DFT results

Q: What does r2SCAN give for Au_i in Ge1 In2 Mg1 N4 (I-42m)?
A: The excess volume of the cell with one added Au atom over the pristine cell is 23.8 Å³ and the difference in total cell magnetic moment (with minus without one interstitial Au atom) is 0.00 μ_B.